First-principles data

(dimethylamino)germane at 120 °C by B3LYP-D3(BJ) energies with OrbMol vibrations in transition-state theory and a hole-coating simulation => base-10 logarithm of the coverage fraction on the slower surface -8.65
HSiMe(cyclo-NC3H6)(NH-i-Pr) precursor at a process temperature of 150 °C by B3LYP-D3(BJ) energies with OrbMol vibrations in transition-state theory and a hole-coating simulation => base-10 logarithm of the coverage fraction on the slower surface -11.0